Computed values

Crystal, Symmetry, Functional, Compression modulus [GPa]
HfNiAl₅, P4/mmm, GGA-PBEsol, 116
RbKLi2Se2, P4mm, GGA-PBEsol, 25
As2OSe2, P21, HSE06+D3(BJ), 24
Cd₂Zn₃Se₄Te, Imm2, PET-MAD-S 1.6+D3(BJ) (machine-learned potential), 54
MgCd3HgO5, P1, GGA-PBEsol, 105
TlHSiF6, P1, GGA-PBEsol, 11
SrMg₂Ag₄, I4/mmm, GGA-PBEsol, 60
Ag2CuSbS4, I-42m, GGA-PBEsol, 68